Simulation summary

## hexagonal Sc3PtGa2Al3 (10-10) surface (space group P-62m), film 5.8 angstroms in thickness
HSE12 results
remark: doubtful: it includes the strain energy of another functional's geometry
surface energy: 1.90 J/m²

## tetragonal W5Mo (110) surface (space group P4/mmm), film 8.9 angstroms in thickness
r²SCAN results
nearest-neighbor distance averaged over all atoms: 2.673 Å
extent of the slab's atomic coordinates along the surface normal: 6.620 Å
minimum nearest-neighbour distance: 2.655 Å

## Zr8OsRu (space group P-1)
PET-OMAD-S (machine-learned potential) results
E_form: -0.26 eV per atom

## monoclinic Nb6C5 (space group C2/m), Ta_Nb (site 1 of 2), 1/18 substitution
BEEF-vdW results
remark: doubtful: it includes the strain energy of another functional's geometry
substitutional energy: -0.06 eV

## tetragonal BaAg2Al2 (space group P4/nmm), neutral O_i, 30 atoms per supercell
HSE06 results
near-Fermi-level density of states (DOS, window half-width ≈ 0.4 eV): 0.417 states/eV per atom

## orthorhombic Co5Cu3 (space group Fmm2), neutral V_Co (next to 8 Co and 4 Cu), 32 atoms per supercell
PBEsol results
near-Fermi-level density of states (DOS, window half-width ≈ 0.4 eV): 1.043 states/eV per atom
spin polarisation of the electronic states near the Fermi level: -65.68 %
total spin magnetic moment of the cell: 30.79 Bohr magnetons
maximum local spin moment: 1.694 Bohr magnetons

## monoclinic Cu2ZnSiSSe3 (space group Cm)
HSE06 results
calculated max. energy gap near EF: 1.785 eV
calculated energy gap between occupied and unoccupied states: 1.785 eV

## trigonal CsMnO6At (space group P312)
PBEsol+SOC results
remark: doubtful: the moment doesn't fit the electron count, so bands are partly filled on this k-mesh
maximum local spin moment: 2.511 Bohr magnetons
maximum absolute site-resolved orbital moment m_orb: 0.033 Bohr magnetons

## orthorhombic Cr3C2 (110) surface (space group Cmcm), film 5.3 angstroms in thickness
r²SCAN results
nearest-neighbor distance averaged over all atoms: 1.900 Å
extent of the slab's atomic coordinates along the surface normal: 4.029 Å
minimum nearest-neighbour distance: 1.868 Å

## Ga4TeSe2S (space group P2/m)
rev-vdW-DF2 results
V/N: 25.7 Å3/atom

## TiCoAl (space group P63/mmc)
PBEsol results
near-Fermi-level density of states (DOS, window half-width ≈ 0.4 eV): 0.370 states/eV per atom
G_VRH: 64.20 GPa
Young's modulus E in the Hill approximation: 170.2 GPa
elastic modulus C11: 284.8 GPa
elastic modulus C12: 131.6 GPa
elastic modulus C13: 83.26 GPa

## orthorhombic KSrBr3 (100) surface (space group Cmcm), film 8.8 angstroms in thickness
HSE06 results
surface energy: 0.28 J/m²

## rhombohedral La2ZnVO6 (space group R-3)
r²SCAN+rVV10 results
maximum local spin moment: 0.832 Bohr magnetons

## tetragonal Zr2N2O (101) surface (space group I4/mmm), film 3.8 angstroms in thickness
GAM results
electron affinity χ: 2.20 eV

## tetragonal Ti2Ir2In (space group P4/mbm), neutral V_Ti, 30-atom supercell, referenced to the pure elements
PBEsol results
defect formation enthalpy ΔHf: 3.81 eV

## orthorhombic MnCoAlB2 (space group Amm2)
PBEsol results
E_form: -0.46 eV per atom